[BEEF-vdW] orthorhombic VMoSi2Ge2 [Aem2]: enthalpy of formation = -0.23 eV atom⁻¹
[r2SCAN] triclinic RaI4(100) [P-1], 17.4 Å slab: E_vac − E_CBM = 4.02 eV
[rMS-RPBEl] beta-Ti3Au, nickel on the titanium site (Ni_Ti), 1 of 24 replaced: mean density of states in a window of roughly ±0.4 eV centred on EF = 1.000 states/eV per atom
[PBEsol] BaMg, (101) film, about 12 Å thick, with strontium in place of the outermost barium: average nearest-neighbor distance ⟨dNN⟩ = 3.498 Å, thickness t measured between outermost atomic centres = 8.973 Å, nearest-neighbor distance between a substituted site and the rest of the film = 3.476 Å
[PBEsol] monoclinic Ni5O8 [C2/m] (remark: not the ground state; doubtful): bulk elastic modulus = 165 GPa
[vdW-DF-cx] monoclinic Ba2CdB2O6(100) [C2/m], 12.7 Å slab: VBM depth below vacuum = 4.22 eV
[BLYP] trigonal Hf6SiBi2 [P31m], neutral vacancy on the bismuth sublattice (V_Bi), 27-atom cell, chemical potentials of the pure elements (remark: doubtful: it includes the strain energy of another functional's geometry): defect formation enthalpy ΔHf = 1.66 eV
[HSE06] Cd3HgZnS5 [R3m]: computed min. direct gap = 1.557 eV
[MACE-MPA-0 (machine-learned potential)] CsCdTlCl6 [P312]: arithmetic mean of the Voigt and Reuss shear moduli = 4.09 GPa, Young's modulus (Voigt–Reuss–Hill average) = 10.47 GPa, elastic stiffness constant C11 = 24.14 GPa, elastic stiffness constant C12 = 12.01 GPa, elastic stiffness constant C13 = 3.94 GPa, elastic stiffness constant C33 = 5.55 GPa
[r2SCAN] YInSn [P3m1]: mean density of states in a window of roughly ±0.2 eV centred on EF = 0.150 states/eV per atom
[r2SCAN] monoclinic LaCuSTe [P21/c]: enthalpy of formation = -1.52 eV atom⁻¹
[CHGNet 0.3.0 (machine-learned potential)] triclinic Al5B20C2N23 [P1], two dopants in close proximity: pairwise interaction energy ΔE_int (positive = repulsive) = -0.598 eV
[PBEsol] tetragonal EuCrO4(110) [I41/amd], 5.2 Å slab: surface formation energy = 0.56 J/m2
[r2SCAN] Cs2RhF4Cl2 [I4/mmm], neutral Cl interstitial, 36-atom cell, from the pure elements: defect formation enthalpy ΔHf = 1.18 eV
[mBEEF] ferroelectric LiNbO3 [R3c], La substituting for Nb, 1 in 8: total magnetic moment per cell = 2 μ_B, maximum atom-resolved spin moment = 0.546 μ_B
[HSEsol] monoclinic Cs2BeO2(010) [C2/m], 5.9 Å slab: VBM depth below vacuum = 3.59 eV
[r2SCAN] hexagonal UPtGa [P-62m]: volume = 19.8 Å³ per atom
[MACE-MPA-0 (machine-learned potential)] trigonal BaLaPd2Ga2 [P-3m1]: frequency of the lowest Γ-point optical mode (negative values denote imaginary frequencies) = 61.59 cm^-1
[r2SCAN] orthorhombic ordered NbAs0.375P0.625 [Pmm2]: cell parameter a = 3.376 Å, unit cell dimension b = 3.387 Å, cell length c = 23.19 Å
[PBEsol] MnGe [P6/mmm], (10-11) surface, 10.8 Å film: mean density of states in a window of roughly ±0.2 eV centred on EF = 0.768 states/eV per atom, spin polarisation near the Fermi level = -0.71 %, maximum atom-resolved spin moment = 2.664 μ_B
[r2SCAN+D3(BJ)] Mo2Se3Te [Pm]: volume = 22.3 Å³ per atom
[PBEsol] Ru3Co2 [P-3m1], (10-10) surface, 4.6 Å film: average nearest-neighbor distance ⟨dNN⟩ = 2.462 Å, extent of the slab's atomic coordinates along the surface normal = 2.884 Å, shortest interatomic distance d_min = 2.367 Å
[PBEsol] PdAuAl4, (101) film, thickness ≈ 14 Å, indexed as {111} in the underlying cubic cell, Sn substituted for the outermost Al: average nearest-neighbor distance ⟨dNN⟩ = 2.561 Å, thickness t measured between outermost atomic centres = 12.63 Å, nearest-neighbor distance between a substituted site and the rest of the film = 2.657 Å
[r2SCAN] Ge7Si3C4 [Cm], neutral Ge vacancy (site 5 of 7), 42-atom cell, from the pure elements: defect formation enthalpy ΔHf = -0.85 eV